Simulation summary

Formula, Symmetry, Case, Method, Remark, Vacuum work function [eV]
tetragonal TiAgCuAl, P4mm, "(110) slab, 4.0 Å film", LDA, -, 4.21
tetragonal TiAgAl2, I-4m2, "(100) slab, 7.8 Å film", r2SCAN+SOC, -, 4.20
Au2CuIn, I4/mmm, "(100) surface, 4.2 Å film", r²SCAN, doubtful, 4.37
orthorhombic Sr2Au2Bi, Cmmm, "(110) slab, 13.5 Å film", HSE, doubtful, 2.62